- bare TiN(100), reaction [C4H7O]* + Mo(cht)(CO)3 → [C4H7O]Mo(cht)(CO)2* + CO (Mo(cht)(CO)3 = tricarbonyl(cycloheptatriene)molybdenum) at a full inhibitor layer of butanal (bound by butanal → C4H7O* + ½ H2; 5.6 per nm²), less one molecule per cell,, 1.78 nm² cell: optB88-vdW//r2SCAN+rVV10 (remark: not checked against measurements; a spectator ligand has slipped on or left its metal; from a constrained structure, not a true saddle) TS energy relative to separated reactants 1.12 eV, Ea from the adsorbed state 1.95 eV
- Si₃₂C₁₆O₄₈H₃₂ model of organosilicate glass (SiCOH) in which one bridge in four is CH₂, reaction Si-C + NH3 → Si-NH2 + H-C of one molecule with one Si-C bond, min. found across such bonds: PBE0-D3(BJ) on r2SCAN+rVV10 geometries (remark: barely checked against measurements; the glass is a bond-switching model; probably about 0.2 eV too low, to judge by coupled cluster on molecules) ΔE‡ (relative to the separated gas molecule and glass) 1.54 eV
- amorphous Al₂O₃ with 7.2 OH per 100 Å² of surface, reaction Mo(C6H6)2 → Mo(C6H6)* + C6H6 at a full inhibitor layer of acetic acid (bound by AcOH + OH* → C2H3O2* + H2O; 5.4 per nm²), less one molecule per cell,, simulation cell cross-section 1.11 nm²: r2SCAN+rVV10 (remark: not checked against measurements; a lower path may exist; a structure isn't fully relaxed; an unconfirmed saddle; one patch of a glass that a learned potential made; the reference layer relaxed to a lower form; the slab has a lower form) TS energy relative to separated reactants 0.93 eV, inhibitor-induced shift in transition-state energy (inhibited minus uninhibited surface, each at its best site) 0.02 eV
- SiOCH, modeled as methylated amorphous SiO₂ with 2.8 Si-CH₃ and 1.4 OH per nm², reaction [CH3O3S]* + Ru(EtCp)2 → EtCp* + [CH3O3S]Ru(EtCp) (Ru(EtCp)2 = bis(ethylcyclopentadienyl)ruthenium) at a full inhibitor layer of methanesulfonic acid (bound by MeSO3H + OH* → CH3SO3* + H2O; 0.7 per nm²), simulation cell cross-section 1.45 nm²: optB88-vdW//r2SCAN+rVV10 (remark: not checked against measurements; a higher saddle may lie on the way; from a constrained structure, not a true saddle; one patch of a glass that a learned potential made; the slab may have a lower form) TS energy relative to separated reactants 3.04 eV, Ea from the adsorbed state 3.91 eV
- 2×1-reconstructed Si(100) with both atoms of each dimer terminated by one H apiece, reaction Si-H* + Hf(MeCp)2Me2 → Si-Hf(MeCp)2Me* + CH4 (Hf(MeCp)2Me2 = dimethylbis(methylcyclopentadienyl)hafnium), simulation cell cross-section 1.18 nm²: r2SCAN+rVV10 (remark: this method missed its lab check on barriers) TS energy relative to separated reactants 0.45 eV
- amorphous phase of HfAl₂O₅, reaction Al-O + NH3 → Al-NH2 + H-O of one molecule with one Al-O bond, reaction at Al in 4-fold O coordination, cleaving a representative 1.79 Å bond to O that is linked to 1 Al and 2 Hf at 120° and 128° to the cleaved bond: PBE0-D3(BJ) on r2SCAN+rVV10 geometries (remark: barely checked against measurements; a learned potential made the glass; other bonds change too; probably about 0.2 eV too low, to judge by coupled cluster on molecules; the search is unsure in glasses with a metal; the attacked bond doesn't fully break; a higher saddle may lie on the way) ΔE‡ (relative to the separated gas molecule and glass) 2.42 eV
- amorphous TiO2 with 4.1 OH per nm², reaction O-H* + Ru(tmm)(CO)3 → O-Ru(CO)3(tmm·H)* (Ru(tmm)(CO)3 = tricarbonyl(trimethylenemethane)ruthenium) at a full inhibitor layer of aniline (bound by aniline + OH* → C6H6N* + H2O; 2.7 per nm²), 1.46 nm² cell: HSE06-D3(BJ)//r2SCAN+rVV10 (remark: not checked against measurements; an unconfirmed saddle; one patch of a glass that a learned potential made) TS energy relative to separated reactants 0.77 eV, Ea from the adsorbed state 1.74 eV, inhibitor-induced shift in transition-state energy (inhibited minus uninhibited surface, each at its best site) 0.55 eV
- clean (0001) surface of ruthenium, reaction Ru(chd)(CO)3 → Ru(chd)(CO)2* + CO* (Ru(chd)(CO)3 = tricarbonyl(1,3-cyclohexadiene)ruthenium) at a full inhibitor layer of butanethiol (bound by BuSH → C4H9S* + ½ H2; 5.7 per nm²), less one molecule per cell,, simulation cell cross-section 1.57 nm²: optB88-vdW//r2SCAN+rVV10 (remark: not checked against measurements; other bonds change too; the inhibitors move aside, over an unknown barrier; the top may be a constrained point on the way into the layer) TS energy relative to separated reactants 0.86 eV, inhibitor-induced shift in transition-state energy (inhibited minus uninhibited surface, each at its best site) 4.08 eV
- amorphous HfO₂ with 6.7 OH per 100 Å² of surface, reaction [C4H10O3Si]H* + HfCp(NMe2)3 → [C4H10O3Si]Hf(C5H5)(NMe2)2* + HNMe2 (HfCp(NMe2)3 = (cyclopentadienyl)tris(dimethylamido)hafnium) at a full inhibitor layer of butyltrihydroxysilane (bound by Si(nBu)(OH)3 + OH* → SiC4H11O3* + H2O; 4.2 per nm²), simulation cell cross-section 1.19 nm²: r2SCAN+rVV10 (remark: not checked against measurements; from a constrained structure, not a true saddle; one patch of a glass that a learned potential made; the reference layer relaxed to a lower form) TS energy relative to separated reactants -0.30 eV, Ea from the adsorbed state 0.50 eV
- amorphous Si₃N₄ with surface densities of 4.3 NH₂ and 4.3 NH per nm², reaction RuO4 → RuO4* (in which the surface's Si-N bond parts) at a full inhibitor layer of hexafluoroacetylacetone (enol) (bound by Hhfac + NH2* → C5HO2F6* + NH3; 1.7 per nm²), simulation cell cross-section 1.16 nm²: HSE06-D3(BJ)//r2SCAN+rVV10 (remark: not checked against measurements; a structure isn't fully relaxed; from a constrained structure, not a true saddle; its edge-sharing tetrahedra may be unusually reactive; one patch of a glass that a learned potential made; the slab has a lower form) TS energy relative to separated reactants 1.99 eV, Ea from the adsorbed state 2.35 eV, inhibitor-induced shift in transition-state energy (inhibited minus uninhibited surface, each at its best site) 1.43 eV
- clean (111) surface of copper, reaction HfCp(NMe2)3 → C11H22HfN3* + H* (by C-H scission; HfCp(NMe2)3 = (cyclopentadienyl)tris(dimethylamido)hafnium) at a full inhibitor layer of 1,3-dimethylimidazol-2-ylidene (bound by IMe → C5H7N2* + ½ H2; 3.4 per nm²), simulation cell cross-section 1.48 nm²: optB88-vdW//r2SCAN+rVV10 (remark: not checked against measurements; the inhibitors move aside, over an unknown barrier) TS energy relative to separated reactants 0.99 eV, Ea from the adsorbed state 2.01 eV, inhibitor-induced shift in transition-state energy (inhibited minus uninhibited surface, each at its best site) 1.52 eV
- a-SiBCN containing 8 at.% H (Si₂₈B₂₄N₅₄C₈H₁₀ cell), reaction Si-C + HF → Si-F + H-C of one molecule with one Si-C bond, min. found across such bonds: r2SCAN on r2SCAN+rVV10 geometries (remark: barely checked against measurements; the glass is a bond-switching model; this glass's gap and easiest reactions may be those of defects; probably about 0.2 eV too low, to judge by coupled cluster on molecules; the molecule may have easier ways to react; the attacked bond doesn't fully break) ΔE‡ (relative to the separated gas molecule and glass) -0.44 eV
- hydroxylated monoclinic ZrO2(-111), with 4.5 bridging OH per nm², reaction EtOH → OEt* + H* (by O-H scission; EtOH = ethanol), 1.33 nm² cell: HSE06-D3(BJ)//r2SCAN+rVV10 (remark: r2SCAN+rVV10 missed its lab check on barriers; a lower path may exist) TS energy relative to separated reactants -0.97 eV
- clean (110) surface of tungsten, reaction [O]* + MoCl5 → Cl* + [O]MoCl4 at a full inhibitor layer of butanoic acid (bound by nPrCOOH → C4H7O* + O* + ½ H2; 4.0 per nm²), simulation cell cross-section 1.48 nm²: r2SCAN+rVV10 (remark: not checked against measurements; an unconfirmed saddle) TS energy relative to separated reactants -1.59 eV, Ea from the adsorbed state 0.27 eV
- clean (111) surface of platinum, reaction MoO2Cl2 → MoO2Cl* + Cl* at a full inhibitor layer of bis(dimethylamino)dimethylsilane (bound by SiMe2(NMe2)2 → SiC6H17N2* + ½ H2; 1.2 per nm²), simulation cell cross-section 1.67 nm²: rev-vdW-DF2//r2SCAN+rVV10 (remark: not checked against measurements; from a constrained structure, not a true saddle) TS energy relative to separated reactants -1.83 eV, inhibitor-induced shift in transition-state energy (inhibited minus uninhibited surface, each at its best site) -0.74 eV
- hydrogenated a-SiCN containing 39 atom % H (Si₃₆N₂₂C₂₈H₅₄ supercell), reaction Si-H + HF → Si-F + H2 of one molecule with one Si-H bond, min. found across such bonds: rev-vdW-DF2 on r2SCAN+rVV10 geometries (remark: barely checked against measurements; the glass is a bond-switching model; probably about 0.2 eV too low, to judge by coupled cluster on molecules) ΔE‡ (relative to the separated gas molecule and glass) 0.50 eV